DFT results

trigonal ordered Ge1.75Si0.25C in P3m1, neutral Ge-on-C antisite (site 1 of 4), supercell size: 36 atoms by r2SCAN+SOC => density of states within about 0.4 eV of the Fermi energy 0.163 states/eV per atom
cubic Ti3Sn in Pm-3m, Ga replacing Sn, site fraction 1/8 by GGA-PBEsol => density of states within about 0.4 eV of the Fermi energy 1.423 states/eV per atom
orthorhombic Pt5Zn6 in Immm by r²SCAN => density of states within about 0.4 eV of the Fermi energy 0.227 states/eV per atom
MnAu2 in Pnma, neutral Au vacancy (site 2 of 2), 24-atom cell by GGA-PBEsol => density of states within about 0.4 eV of the Fermi energy 0.543 states/eV per atom, spin polarisation near the Fermi level -0.44 %, net μ_spin per cell 0.232 μ_B, maximum atom-resolved spin moment 4.011 μ_B
orthorhombic Ag5Al in Pmmn by MS-B86bl => density of states within about 0.4 eV of the Fermi energy 0.289 states/eV per atom
rhombohedral LiIrPb2O6 in R3, Mg replacing Li, site fraction 1/4 by WC => density of states within about 0.4 eV of the Fermi energy 0.387 states/eV per atom
HfZr4TiN6 in P3m1, neutral Zr vacancy (site 2 of 4), 36-atom cell by MS0 => density of states within about 0.4 eV of the Fermi energy 0.306 states/eV per atom
GdAgCu4 in F-43m, neutral Cu vacancy, 24-atom cell by r²SCAN => density of states within about 0.4 eV of the Fermi energy 0.450 states/eV per atom, spin polarisation near the Fermi level -5.18 %, net μ_spin per cell 29.62 μ_B, maximum atom-resolved spin moment 7.147 μ_B